a-InGaZnO (In:Ga:Zn = 1:3:2), Zn atom (bonded to 4 O; 3.70 Å from the defect) at interstitial H (charge -1; as H on metal; nearest metals Zn at 1.6 Å, Ga at 1.9 Å, Ga at 2.7 Å, Zn at 2.7 Å and Zn at 3.6 Å)
functional: r2SCAN meta-GGA
remark: such values missed their lab check; a learned potential made the glass; usually not the lowest form at this charge
nuclear quadrupole coupling constant C_Q of ⁶⁷Zn: -14.2 MHz
asymmetry parameter of the nuclear quadrupole interaction: 0.45

a-InGaZnO (In:Ga:Zn = 5:1:6), Zn atom (bonded to 4 O; 3.18 Å from the defect) at interstitial H (charge +1; as a hydroxyl; nearest metals In at 2.5 Å, In at 2.6 Å, In at 2.7 Å, Ga at 2.7 Å and Zn at 3.0 Å)
functional: HSE06 on r2SCAN geometries
remark: such values missed their lab check; a learned potential made the glass
nuclear quadrupole coupling constant C_Q of ⁶⁷Zn: -18.6 MHz

a-InGaZnO (In:Ga:Zn = 4:1:1), Zn atom (bonded to 4 O; 3.00 Å from the defect) at an O vacancy (charge +2; the missing O was bonded to 2 In and 1 Ga; nearest metals In at 2.3 Å, Ga at 2.6 Å, In at 2.8 Å, Zn at 3.0 Å and In at 3.8 Å)
functional: HSE06 on r2SCAN geometries
remark: such values missed their lab check; a learned potential made the glass
nuclear quadrupole coupling constant C_Q of ⁶⁷Zn: -29.0 MHz

a-InGaZnO (In:Ga:Zn = 1:3:6), Zn atom (bonded to 4 O; 3.84 Å from the defect) at an O vacancy (charge 0; the missing O was bonded to 1 In, 1 Ga and 2 Zn; nearest metals In at 1.6 Å, Ga at 1.9 Å, Zn at 2.1 Å, Zn at 2.1 Å and Zn at 3.5 Å)
functional: HSE06 on r2SCAN geometries
remark: such values missed their lab check; a learned potential made the glass
nuclear quadrupole coupling constant C_Q of ⁶⁷Zn: 17.5 MHz

non-crystalline Ga-Zn oxide of metal composition Ga:Zn = 1:1, Zn atom (bonded to 4 O; 2.38 Å from the defect) at an O vacancy (charge +2; the missing O was bonded to 2 Ga and 2 Zn; nearest metals Ga at 2.2 Å, Zn at 2.4 Å, Zn at 2.5 Å, Ga at 2.6 Å and Ga at 3.2 Å)
functional: HSE06 on r2SCAN geometries
remark: such values missed their lab check; a learned potential made the glass
nuclear quadrupole coupling constant C_Q of ⁶⁷Zn: -33.6 MHz

amorphous In-Ga-Zn oxide (In:Ga:Zn = 2:1:3), Zn atom (neighbours O at 1.88, 1.93 and 2.03 Å; H at 1.66 Å; nearest metal Zn at 2.66 Å; 1.66 Å from the defect) at interstitial H (charge -1; as H on metal; nearest metals Zn at 1.7 Å, Zn at 1.8 Å, Zn at 1.9 Å, Ga at 3.5 Å and In at 3.5 Å)
functional: r2SCAN meta-GGA
remark: such values missed their lab check; a learned potential made the glass; usually not the lowest form at this charge; includes a lasting rearrangement of the glass
nuclear quadrupole coupling constant C_Q of ⁶⁷Zn: -17.9 MHz
asymmetry parameter of the nuclear quadrupole interaction: 0.42

non-crystalline In-Zn oxide of metal composition In:Zn = 1:3, Zn atom (bonded to 4 O; 3.46 Å from the defect) at an O vacancy with one H 2.1 Å away (charge -1; as H on metal; the missing O was bonded to 2 In and 2 Zn; the metals nearest to the vacant site are Zn at 1.7 Å, In at 2.0 Å, Zn at 2.3 Å, In at 2.6 Å and Zn at 2.6 Å)
functional: HSE06 on r2SCAN geometries
remark: such values missed their lab check; a learned potential made the glass; it may ionize in a larger cell; metals trap two of the electrons, and in HSE06 such forms are almost never as stable as charge +1
nuclear quadrupole coupling constant C_Q of ⁶⁷Zn: 20.7 MHz

amorphous In-Ga-Zn oxide (In:Ga:Zn = 2:3:1), Zn atom (bonded to 4 O; 3.49 Å from the defect) at an O vacancy (charge 0; the missing O was bonded to 1 In and 2 Ga; nearest metals In at 1.3 Å, Ga at 1.8 Å, Ga at 2.4 Å, In at 3.3 Å and Zn at 3.5 Å)
functional: HSE06 on r2SCAN geometries
remark: such values missed their lab check; a learned potential made the glass
nuclear quadrupole coupling constant C_Q of ⁶⁷Zn: 16.4 MHz

non-crystalline In-Zn oxide of metal composition In:Zn = 1:1, Zn atom (bonded to 4 O at 1.95 to 2.09 Å), pristine structure from quench run 6
functional: r2SCAN with semicore states
remark: such values missed their lab check; a learned potential made the glass; the sign means little, as η is near 1
nuclear quadrupole coupling constant C_Q of ⁶⁷Zn: 22.6 MHz

amorphous In-Zn oxide (In:Zn = 1:2), Zn atom (bonded to 4 O; 3.99 Å from the defect) at an O vacancy holding two H (charge +2; as one H on metal and a hydroxyl; the missing O was bonded to 1 In and 3 Zn; nearest metals Zn at 1.7 Å, In at 1.9 Å, Zn at 2.2 Å, Zn at 2.7 Å and In at 3.3 Å)
functional: r2SCAN meta-GGA
remark: such values missed their lab check; a learned potential made the glass
nuclear quadrupole coupling constant C_Q of ⁶⁷Zn: 20.8 MHz
asymmetry parameter of the nuclear quadrupole interaction: 0.70

a-InGaZnO (In:Ga:Zn = 1:2:1), Zn atom (bonded to 4 O; 2.90 Å from the defect) at interstitial H (charge +1; as a hydroxyl; nearest metals Zn at 2.4 Å, Ga at 2.5 Å, In at 2.7 Å, Zn at 2.8 Å and Zn at 2.9 Å)
functional: LAK on r2SCAN geometries
remark: such values missed their lab check; a learned potential made the glass
nuclear quadrupole coupling constant C_Q of ⁶⁷Zn: -24.4 MHz

amorphous Ga-Zn oxide (Ga:Zn = 1:5), Zn atom (bonded to 4 O; 3.52 Å from the defect) at an O vacancy (charge 0; the missing O was bonded to 4 Zn; nearest metals Zn at 1.3 Å, Zn at 1.7 Å, Zn at 1.8 Å, Zn at 2.9 Å and Zn at 3.5 Å)
functional: r2SCAN meta-GGA
remark: such values missed their lab check; a learned potential made the glass; the sign means little, as η is near 1
nuclear quadrupole coupling constant C_Q of ⁶⁷Zn: -12.2 MHz
asymmetry parameter of the nuclear quadrupole interaction: 0.94